Calculated properties

According to r²SCAN+rVV10, Ba$_3$GeO (Imma) (remark: has imaginary modes) has a min. phonon freq. (imag. as negative) of -23 cm-1.
At the DFT-r2SCAN level, GdAlO$_3$ (Pm$\bar{3}$m) (remark: has imaginary modes) shows a min. phonon freq. (imag. as negative) of -249 cm-1, a maximum phonon frequency of 861 cm-1 and a highest zone-center longitudinal optical phonon frequency of 815 cm-1.